{"compound": "Hf2N2Te", "space_group": "P-3m1", "method": "r2SCAN", "elastic constant (C11) [GPa]": 258, "elastic constant (C12) [GPa]": 125, "elastic constant (C13) [GPa]": 84.3, "elastic constant (C33) [GPa]": 250, "elastic constant (C44) [GPa]": 84.3, "elastic constant (C14) [GPa]": 1.6}
{"compound": "NaTlTiF6", "space_group": "P312", "method": "r2SCAN", "formation energy [eV per atom]": -3.2}